Computed values

Q: What does PBEsol give for a (1 1 0) slab of Ni₃Sn₂Bi₂ (C2/m) (thickness t = 3.9 Å)?
A: The electron work function is 4.12 eV.

Q: What does LDA give for Sc₃InN₄ (Pm3̄m)?
A: The a-axis lattice constant is 4.479 Å.

Q: What does LDA give for a (112̄0) slab of disilver monofluoride (P3̄m1) (thickness t = 5.8 Å)?
A: The electron work function is 5.01 eV.

Task: estimate the r2SCAN result for GaAl₅Sb₂As₄ (Pmm2).
Answer: average bond length from Sb to its 4 closest atoms 2.640 Å